Calculated properties

1. Au1 In4 Ir1 (space group R3̄m, #166), (112̄0) surface, 9.2 Å thick: GGA-PBE N(E) within ~0.2 eV of E_F 0.557 states/eV per atom